DFT results

the bands' velocities (r2SCAN, with PBEsol's spin-orbit correction) predicts that Ag3LiMg3Pt in R-3m, no. 166 (spin-orbit: if heavy) has a r2SCAN plasma frequency of 6.73 eV.